Computed values

## TiN(001)/monoclinic ZrO2(010)/TiN(001) capacitor with excess oxygen (5.5 atoms/nm²), added Cl atom (bonded to 1 Ti at 2.48 Å and 2 Zr at 2.57 to 2.74 Å; 2.3 Å into the monoclinic ZrO2(010) from the electrode's outer plane) at interstitial Cl (2.3 Å into the monoclinic ZrO2(010) from the electrode's outer plane) in a stack
PBEsol ΔSCF on r²SCAN geometries results
remark: atoms' shifts narrowly missed their lab check; one small model of the interface; the oxide's binding energies are probably too high
Cl 2p3/2 CEBE (zero at EF, scale calibrated to one measured line): 198.63 eV

## cassiterite (SnO2), interstitial Cu, charge state +2, 1 unpaired electron, free-carrier scattering neglected, directionally averaged
PBEsol (partly with r²SCAN force constants) + T-matrix and Boltzmann transport results
remark: the same calculation in r2SCAN missed its lab check on dopants that give free carriers; the defect's scattering is probably a little low; leaves out scattering by the defect's spin or reorientation
lattice thermal conductivity at 300 K for a defect concentration of 1 × 10¹⁷ cm⁻³: 38.3 W/mK
κ_lat(300 K) at a defect concentration of 1×10¹⁸ cm⁻³: 38.1 W/mK
κph (T = 300 K, n_def = 1 × 10¹⁹ cm⁻³): 35.6 W/mK
300 K lattice thermal conductivity at a defect density of 1E20 cm-3: 24.1 W/mK
lattice thermal conductivity at 300 K for a defect concentration of 1 × 10²¹ cm⁻³: 9.63 W/mK

## amorphous In-Ga oxide (In:Ga = 2:1), Ga atom (bonded to 5 O; 3.48 Å from the defect) at interstitial H (charge -1; as a hydroxyl; nearest metals In at 2.8 Å, In at 2.8 Å, In at 3.0 Å, In at 3.0 Å and In at 3.2 Å)
HSE06 on r²SCAN geometries results
remark: such values missed their lab check; a learned potential made the glass; metals trap two of the electrons, and in HSE06 such forms are almost never as stable as charge +1; includes a lasting rearrangement of the glass
⁷¹Ga QCC (C_Q): -18.8 MHz

## β-Si3N4(0001) with 6.0 NH2 and 6.0 NH per nm², band of the antisymmetric Si-N stretch of N bonded to Hf and two Si (one mode per cell) at the reacting site before the step N-H* + N-Hf(NH2)3* → (N)2Hf(NH2)2* + NH3 (earlier: HfCl4 binds at N-H and loses Cl as HCl, then NH3 replaces the grafted group's Cl with NH2, releasing HCl (three times)), 1.5 nm² cell
r²SCAN+rVV10 results
remark: not checked against measurements
integrated IR absorption intensity per cell, polarised along the surface normal: 56 km/mol

## bare Cu(100), C atom (bonded to 3 H and C; one of 2 alike) of intact adsorbed iPrOH, coverage 0.99 per nm²
RPBE ΔSCF on r²SCAN+rVV10 geometries results
remark: the hole is probably overscreened in this small cell
binding energy of the C 1s photoemission line (zero at the Fermi level, calibrated using one measured line): 285.67 eV

## individual F atom on the (0001) surface of Hf
DFT-PBEsol results
closest Hf separation at the diffusion saddle point (lowest-barrier hop): 2.15 Å
Δz from the clean surface's topmost atom, at the saddle point of the hop with the lowest activation energy: 1.45 Å
magnitude of the adatom's Hirshfeld magnetic moment (spin only) at the easiest hop's transition state: 0.00 μB

## single In atom adsorbed at an A-type, square-microfaceted step of Co(0001)
RPBE results
nearest-neighbor Co distance at the step foot: 2.69 Å
Bader partial charge at the base of the step: 0.27 e
Hirshfeld spin moment, absolute value, at the step's foot: 0.12 μB

## PdSi (palladium silicide) (Pnma, no. 62), unsupported Ø 0.45 nm nanowire with [100] axial orientation, made, modeled as a periodic Pd3Si3 cell of 6 atoms
PBEsol + non-self-consistent spin-orbit coupling on rescaled r²SCAN geometries results
remark: partly reconstructed from the ideal cut
smearing-broadened DOS(EF) for an in-gap Fermi level: 0.0054 states/(eV atom)

## β-Ga2O3 (C2/m, no. 12), Cd on the Ga site, charge 0, spin 1/2, on the Ga site with 6 O at a mean 2.00 Å, about C1 symmetry, nucleus: Ga with 4 O at 1.82 to 1.88 Å, 1.88 Å from the atom with the most spin
DFT-HSE06 results
e²qQ/h for ⁶⁹Ga: 17.3 MHz
asymmetry parameter η: 0.47
site spin magnetisation (Voronoi-cell integration): -0.004 electrons
s-orbital spin population in the atom's PAW sphere: -0.003 electrons
Np↑ − Np↓ in the atom's PAW sphere: -0.006 electrons
d-projected spin magnetization within the atom's PAW sphere: 0.004 electrons

## aluminum (110) (clean starting surface, added chlorine coverage 13.3 nm⁻²), recoil ejection of AlCl from the surface, kick along the outward normal to the group fragment of 1 Al and 1 Cl as a whole with ligands that it shared with its neighbours, which has 6 Al-Al and 1 Cl-Al bonds to the surface and whose Al lies 5.69 Å below the highest atom, 0.90 nm² cell at 0 K, one trajectory after a recoil of 6.039 eV, the departing fragment being the kicked atoms with any ligands that hung on them, less any that have broken away
r²SCAN molecular dynamics results
remark: may be off, as the trajectory didn't conserve energy well
rise of the departing fragment at 202.88 fs: 3.51 Å
rise of the departing fragment at 245.74 fs: 4.04 Å
rise of the departing fragment at 311.96 fs: 4.52 Å
rise of the departing fragment at 397.67 fs: 5.00 Å
rise of the departing fragment at 471.69 fs: 5.52 Å
rise of the departing fragment at 534.02 fs: 6.00 Å

## OH-covered monoclinic HfO2(-111) (2.3 terminal OH nm⁻², 2.3 bridging OH nm⁻²), band of the bend of OH bonded to Hf (one mode per cell) at the reacting site before the step O-H* + MoOCl4 → O-MoOCl3* + HCl, computational cell 1.3 nm² in area
r²SCAN+rVV10 results
remark: such values missed their lab check in r2SCAN+rVV10; other bonds also changed, which the equation doesn't show
harmonic frequency: 693 cm^-1

## GaP (gallium phosphide), Hg on the Ga site, charge 0, spin 1/2, about Cs symmetry, nucleus: Ga with 4 P at 2.34 to 2.37 Å, 2.34 Å from the atom with the most spin, mean of 2 alike
r²SCAN on HSE06 geometries results
remark: probably depends on the cell's size; sensitive to the k-mesh
site spin magnetisation (Voronoi-cell integration): 0.003 electrons

## the aqueous cleavage of the Sn-O bond of Sn(OH)F2-OSn(OH)3 (a cluster model of SnO2) by HF2⁻, 3 further explicit waters, etchant at 1 mol/L, a path on which the metal first binds the new group
PBE0-D3(BJ)/SMD//B3LYP-D4 results
remark: this method missed its lab check; includes the metal's uptake of water; the metal may hold too few waters; forms with a further bridge, which can be much lower, were left out
G_rel of the reactant complex (RC) at 25 °C, with the infinitely separated reactants set to zero: -124.6 kJ/mol
first transition-state free energy with respect to infinitely separated reactants (tin–fluorine bond formation and hydrogen transfer, 25 °C): -89.0 kJ/mol
free-energy difference at 25 °C (first intermediate, with the bond intact and a non-water entering group attached to the metal, minus separated reactants): -155.4 kJ/mol
Gibbs energy of the second transition state relative to the separated reactants (Sn-F forms, Sn-O breaks and H transfer, 25 °C): -81.9 kJ/mol
Gibbs free energy change at 25 °C from the separated reactants to the second intermediate, with the bond intact and a new non-water ligand on the metal center: -171.6 kJ/mol
Gibbs energy of the third transition state relative to the separated reactants (Sn-O forms and Sn-O breaks, 25 °C): -85.8 kJ/mol

## densified amorphous SiO2, reaction Si-O + NH3 → Si-NH2 + H-O of one molecule with one Si-O bond, at one 1.63 Å bond picked for a low product, with the attacked Si bonded to 4 O, and the leaving O to 2 Si at an angle of 138° to the bond
r²SCAN on r²SCAN+rVV10 geometries results
remark: barely checked against measurements; the glass is a bond-switching model; probably about 0.2 eV too low, to judge by coupled cluster on molecules
relative TS energy ΔETS (w.r.t. the gas-phase reactant and guest-free glass): 1.37 eV

## fluorinated monoclinic ZrO2(-111), with 18.0 F per nm², reaction Zr(THF)2* + 4 F* → Zr vacancy + ZrF4(THF)2(g) at a top Zr atom (originally bonded to 6 F; already out on the surface, 6.4 Å from its lattice site), in a rebuilt form of the surface, 1.33 nm² cell
ωB97M-V//r²SCAN+rVV10 results
remark: not checked against measurements; the last uptake includes an O atom's return to its site; the surface has many rebuilt forms, and lower ones may exist; the surface is metastable, as it has a lower form
etch product desorption energy: 4.00 eV

## gaseous Hf(CH3N(CH3)NH)Cl3
ωB97X-D3(BJ) results
dipole moment: 5.91 D